DFT results

Cs4TeHI in I4mm, neutral Te-on-I antisite, 35-atom cell by r2SCAN meta-GGA → net spin moment of the cell 1 μB, largest spin moment on one atom 0.132 μB
Co2Hf3Ge4 in C2/m, Ga substituting for Ge (3-fold site), 1 in 16 by DFT (PBEsol) → net spin moment of the cell 0.043 μB, largest spin moment on one atom 0.385 μB
monoclinic MgSe2Zn in Cm, Ni on the Zn site (site 1 of 2), +0.8% biaxial strain in the (10-10) plane (cubic {211}), 1 in 8 substituted by N12 → net spin moment of the cell 2.001 μB, largest spin moment on one atom 1.137 μB
monoclinic CaFeO5Sb in C2/c, Ni on the Fe site, 1 out of 4 by DFT (PBEsol) → net spin moment of the cell 2 μB, largest spin moment on one atom 3.639 μB
Zn8SSe7 in P1, Fe substituting for Zn (site 3 of 6), 1 in 24 by r2SCAN meta-GGA → net spin moment of the cell 4 μB, largest spin moment on one atom 3.431 μB
monoclinic Ba2BiLuO6 in C2/m, neutral Ba vacancy defect, 30-atom simulation cell by r2SCAN meta-GGA → net spin moment of the cell 2 μB, largest spin moment on one atom 0.194 μB
NaGaBr4 in Pnma, Te substituting for Br (site 1 of 3), 1 in 16 by DFT-LDA → net spin moment of the cell 1 μB, largest spin moment on one atom 0.371 μB
MgCd5S5Se in P3m1, Sb substituting for Se, 1 in 4 by DFT (PBEsol) (remark: doubtful: the moment doesn't fit the electron count, so bands are partly filled on this k-mesh) → net spin moment of the cell 0.556 μB, largest spin moment on one atom 0.160 μB
monoclinic GeN2Sr in P21/c, neutral Sr vacancy defect, 32-atom simulation cell by BEEF-vdW → net spin moment of the cell 2 μB, largest spin moment on one atom 0.453 μB
orthorhombic iron disilicide (FeSi2) in Cmce, Au on the Fe site (site 2 of 2), 1 out of 8 by r2SCAN meta-GGA → net spin moment of the cell 3 μB, largest spin moment on one atom 0.821 μB
zinc-blende indium(III) phosphide, Na on the In site, 1 out of 16 by r2SCAN meta-GGA (remark: doubtful: the moment doesn't fit the electron count, so bands are partly filled on this k-mesh) → net spin moment of the cell 0.889 μB, largest spin moment on one atom 0.079 μB
orthorhombic ClI2Ti in Ama2, Hf on the Ti site, 1 out of 8 by HSE06 hybrid DFT (remark: doubtful: the cells may be in different spin or electronic states, so their differences needn't come from the stated change) → net spin moment of the cell 2 μB, largest spin moment on one atom 1.113 μB
rhombohedral AsGa7P6 in R3, neutral Ga vacancy defect (site 1 of 3), 28-atom simulation cell by r2SCAN meta-GGA (remark: doubtful: the moment doesn't fit the electron count, so bands are partly filled on this k-mesh) → net spin moment of the cell 2.778 μB, largest spin moment on one atom 0.344 μB
Y3VO6 in R-3, Cl substituting for O (site 2 of 2), 1 in 24 by r2SCAN+D3(BJ)-ATM → net spin moment of the cell 9 μB, largest spin moment on one atom 2.187 μB
TaTe4 in Cccm, Cr substituting for Ta, 1 in 8 by DFT (PBEsol) (remark: doubtful: the moment doesn't fit the electron count, so bands are partly filled on this k-mesh) → net spin moment of the cell 1.145 μB, largest spin moment on one atom 1.055 μB
triclinic Ca2Cl2NiO10Te4 in P-1, Bi on the Te site (4-fold site), 1 out of 8 by TM → net spin moment of the cell 3 μB, largest spin moment on one atom 1.573 μB
LaPSe in Pnma, neutral P vacancy, 24-atom cell by r2SCAN meta-GGA → net spin moment of the cell 0.994 μB, largest spin moment on one atom 0.128 μB
monoclinic strontium metavanadate (SrV2O6) in C2/m, Ag on the Sr site, 1 out of 6 by DFT (PBEsol) → net spin moment of the cell 1 μB, largest spin moment on one atom 0.378 μB
monoclinic Al6As5Sb in Pm, neutral As vacancy defect (site 2 of 5), 24-atom simulation cell by r2SCAN+D3(BJ) (remark: doubtful) → net spin moment of the cell 0.096 μB, largest spin moment on one atom 0.011 μB
HfVSi2O7 in C2, neutral O vacancy (site 2 of 4), 33-atom cell by DFT (PBEsol) → net spin moment of the cell 9 μB, largest spin moment on one atom 2.286 μB
CuCr4AlSe8 in F-43m, I substituting for Se (next to 3 Cr and 1 Cu), 6.25% I by DFT (PBEsol) (remark: doubtful: the moment doesn't fit the electron count, so bands are partly filled on this k-mesh) → net spin moment of the cell 24.12 μB, largest spin moment on one atom 2.969 μB
tetragonal AgCu2PSe4 in I-42m, Mn on the Cu site, 1 out of 8 by mTASK (remark: doubtful: the moment doesn't fit the electron count, so bands are partly filled on this k-mesh) → net spin moment of the cell 4.367 μB, largest spin moment on one atom 4.487 μB
monoclinic O4TiV in P21/m, P on the O site (site 4 of 4), 1 out of 16 by MS1 → net spin moment of the cell 3 μB, largest spin moment on one atom 1.011 μB
karrooite (magnesium dititanate), Na on the Mg site, 1 out of 6 by DFT (PBEsol) (remark: doubtful: the moment doesn't fit the electron count, so bands are partly filled on this k-mesh) → net spin moment of the cell 0.552 μB, largest spin moment on one atom 0.062 μB
rhombohedral AlGa2InO6 in R-3, neutral Al vacancy defect, 40-atom simulation cell by PBEsol+SOC → net spin moment of the cell 2.999 μB, largest spin moment on one atom 0.255 μB, largest orbital moment on one atom, in size 0.001 μB
monoclinic FInO3Se in P21/m, As on the O site (2-fold site), 1 out of 12 by r2SCAN+D3(BJ)-ATM → net spin moment of the cell 1 μB, largest spin moment on one atom 0.429 μB
PdSe6Br2 in P-1, neutral Br vacancy, 27-atom cell by r2SCAN+D3(BJ) → net spin moment of the cell 1 μB, largest spin moment on one atom 0.482 μB
monoclinic Mg3N4SnSr in Cm, neutral Mg vacancy defect (site 3 of 3), 27-atom simulation cell by MS0 → net spin moment of the cell 2 μB, largest spin moment on one atom 0.520 μB
monoclinic dilead molybdate (Pb2MoO5) in C2/m, F on the O site (site 3 of 4), 1 out of 20 by r2SCAN+rVV10 → net spin moment of the cell 1 μB
Sr8AuP5 in I-4, neutral Sr vacancy (site 1 of 2), 28-atom cell by optB88-vdW → net spin moment of the cell 1.974 μB, largest spin moment on one atom 0.193 μB
orthorhombic copper germanate, Na on the Ge site, 1 out of 6 by MS-B86bl (remark: not the ground state) → net spin moment of the cell 5 μB, largest spin moment on one atom 0.750 μB
LaMn2Al2C in P4/mmm, neutral La vacancy, 24-atom cell by mBEEF (remark: doubtful) → net spin moment of the cell 17.84 μB